First-principles data

Within r2SCAN+rVV10, trisilylamine adsorbed on Ru(0001), with a quarter layer of O in hcp hollows (2×2) (molecular adsorption, coverage 0.99 nm⁻²) (remark: at best metastable, as a reacted form is lower in r2SCAN+rVV10) is found to have a Bader charge on the adsorbate (net, positive for electron loss) of 0.19 e and a change in work function on adsorption (ΔΦ) of -0.86 eV. Within r2SCAN+rVV10, Si(NMe2)4 adsorbed on α-cristobalite SiO2(101) with 4.9 single silanols per nm² (coverage 0.61 per nm², intact) is found to have a Bader charge on the adsorbate (net, positive for electron loss) of 0.11 e and a change in vacuum level on adsorption of -0.58 eV. Within r2SCAN+rVV10, Ru(EtCp)2 adsorbed on bare bixbyite Y2O3(111) (molecular adsorption, coverage 0.52 nm⁻²) is found to have a Bader charge on the adsorbate (net, positive for electron loss) of -0.03 e and a change in vacuum level on adsorption of -0.64 eV. CHCO adsorbed on Mo(321) was studied in rev-vdW-DF2, where its Bader charge on the adsorbate (net) equals -1.60 e, its work function change upon adsorption at one adsorbate per 1.11 nm² equals 0.08 eV and its ω_max of the adsorbate (harmonic) equals 2936 cm-1. Rh(acac) adsorbed on Rh(111) precovered with 2.5 I per nm² (1.57 nm² cell, acac: acetylacetonate) was studied in rev-vdW-DF2, where its Bader charge on the adsorbate (net) equals -0.17 e, its ΔΦ_ads equals -0.31 eV and its ω_max of the adsorbate (harmonic) equals 3033 cm-1. Within rev-vdW-DF2, SiH4 on F-precovered Ir(111) (13.6 F/nm²) (surface cell area 1.03 nm²) (remark: an adsorbed state may be short-lived; it may split as it lands) is found to have a Bader charge on the adsorbate (net) of 0.46 e, a ΔΦ_ads of -1.17 eV and an ω_max of the adsorbate (harmonic) of 2268 cm-1. benzene adsorbed on bare Si(100), with buckled dimers (p(2×2)) (molecular adsorption, coverage 0.85 nm⁻²) was studied in r2SCAN+rVV10 (remark: some Bader basins are ill defined), where its Bader charge on the adsorbate (net, positive for electron loss) equals -2.32 e. SiH2SiH2 on Ni-terminated delta-Ni2Si(100) (axes b < a < c) was studied in rev-vdW-DF2, where its Bader charge on the adsorbate (net) equals 0.21 e, its work function change upon adsorption at one adsorbate per 1.05 nm² equals -0.04 eV and its ω_max of the adsorbate (harmonic) equals 2097 cm-1. Within r2SCAN+rVV10, SiHMe3 adsorbed on bare NiSi(010), in the setting Pnma, whose b is the shortest axis (molecular adsorption, coverage 0.89 nm⁻²) (remark: the thin slab distorts; the surface is metastable, as it has a lower form) is found to have a Bader charge on the adsorbate (net, positive for electron loss) of 0.05 e and a change in work function on adsorption (ΔΦ) of -0.73 eV. H2S on GaAs(110) with full OH coverage of the top Ga atoms and full H coverage of the top As atoms (one per atom) (molecular adsorption, coverage 0.74 nm⁻²) was studied in r2SCAN+rVV10 (remark: the surface is metastable, as it has a lower form; at best metastable, as a reacted form is lower in r2SCAN+rVV10), where its Bader charge on the adsorbate (net, positive for electron loss) equals 0.01 e and its change in vacuum level on adsorption equals 0.08 eV. atomic Cl adsorbed on fluorinated α-Al2O3(0001), with 5.1 terminal F and 5.1 bridging F per nm² (0.73/nm² coverage) was studied in r2SCAN+rVV10, where its Bader charge on the adsorbate (net, positive for electron loss) equals -0.12 e, its change in vacuum level on adsorption equals -0.41 eV and its size of the Hirshfeld-partitioned spin moment on the adsorbed species equals 0.76 Bohr magnetons. Zr(NEt2)4 adsorbed on bare Cu(111) (molecular adsorption, coverage 0.67 nm⁻²) was studied in r2SCAN+rVV10, where its Bader charge on the adsorbate (net, positive for electron loss) equals 0.03 e and its change in work function on adsorption (ΔΦ) equals -1.00 eV.